CaPdPtGa₂ (I4̄m2, no. 119)
functional: r²SCAN
absorption of a small sphere in water (400 to 700 nm): 31 μm²/μm³
absorption of a small sphere in water (700 to 1350 nm): 4.2 μm²/μm³

NiAgZn₂ (R3̄m, no. 166)
functional: r²SCAN
absorption of a small sphere in water (400 to 700 nm): 15 μm²/μm³
absorption of a small sphere in water (700 to 1350 nm): 5.1 μm²/μm³

YSc₆Te₈ (Fm3̄m, no. 225)
functional: r²SCAN+rVV10
absorption of a small sphere in water (400 to 700 nm): 13 μm²/μm³
absorption of a small sphere in water (700 to 1350 nm): 19 μm²/μm³

ErNiAl2 (Cmcm)
functional: r²SCAN
absorption of a small sphere in water (400 to 700 nm): 17 μm²/μm³
absorption of a small sphere in water (700 to 1350 nm): 4.7 μm²/μm³